DFT results

Task: estimate the r2SCAN+rVV10 result for the band of the antisymmetric Si-H stretch of SiH3 bonded to Ge (2 modes per cell) at the reacting site after the step SiH4(g) → SiH3* + H* (at the two atoms of one dimer (bare Si and bare Ge)) on Si(001)-(2×1) slab with the remaining surface sites passivated by hydrogen (2.4 nm² cell) (remark: the product may have lower forms).
Answer: mean internuclear distance r of the bonds taking part in the stretch 1.485 Å and axial component of the bond's Cartesian interatomic force constant 16.7 eV/Å²

Task: estimate the LAK on r2SCAN geometries result for an In atom (neighbours O at 2.13, 2.16, 2.16, 2.17, 2.25 and 2.27 Å; nearest metal Zn at 3.00 Å; 2.47 Å from the defect) at interstitial H (charge +1; as a hydroxyl; nearest metals Zn at 2.3 Å, Ga at 2.4 Å, In at 2.5 Å, In at 2.8 Å and Zn at 3.0 Å) in amorphous InGaZnO4 (cooled at 3 K/ps) (remark: such values missed their lab check, which had only other elements; a learned potential made the glass; includes a lasting rearrangement of the glass).
Answer: indium-115 quadrupolar coupling C_Q -138 MHz and asymmetry parameter η of the electric field gradient tensor 0.52